HSE06 gives tetragonal FeCu₃ in No. 123 a calculated electronic band gap of 0.00 eV.

SCAN+rVV10 predicts that La3BiO6 in R-3 has a calculated electronic band gap of 3.03 eV.

r²SCAN+D3(BJ)-ATM predicts that orthorhombic Cs₂Au₂ZnHgTe₄ in No. 21 has a calculated electronic band gap of 1.32 eV.

PBEsol gives Ag2SeI4 in I4/m a calculated electronic band gap of 1.40 eV.

HSE06 gives orthorhombic La₃ScS₄ in No. 65 (with the lattice vectors of La₃YS₄) a calculated electronic band gap of 0.00 eV.

SCAN+rVV10 predicts that tetragonal ordered MgSi₀.₅Sn₀.₅ in No. 139 has a calculated electronic band gap of 0.00 eV.

mTASK gives monoclinic B₄N₂AsP in No. 6 (under 4.5 GPa) a calculated electronic band gap of 0.00 eV.

HSE06 predicts that cubic LiTaOsGe in No. 216 (with the lattice vectors of LiTaOsSi) has a calculated electronic band gap of 1.19 eV.

PBEsol gives trigonal YTi₂N₃ in No. 164 a calculated electronic band gap of 0.00 eV.

LDA (VWN) predicts that cubic NbRhCo₄ in No. 216 has a calculated electronic band gap of 0.00 eV.

rVV10 gives orthorhombic Ti₂W₂CN₃ in No. 25 a calculated electronic band gap of 0.00 eV.

DD-r²SCANH gives rhombohedral ordered Cd₀.₂Zn₀.₈O in No. 160 ((0001) in-plane biaxial strain of +2%) a calculated electronic band gap of 2.26 eV.